First-principles data

Task: estimate the r2SCAN+U result for AgCoF5 (C2/c).
Answer: electron mass (along b) 2.5 m_e, electron mass (at 7° from a) 3.7 m_e and electron mass (at 7° from the normal to the ab plane) 35 m_e

Q: What does r2SCAN give for orthorhombic Ca3IrZn2 (Pnma, #62)?
A: The states at Fermi level with spin-orbit coupling is 0.57 per eV per atom and the cohesive energy with spin-orbit coupling is 2.96 eV/atom.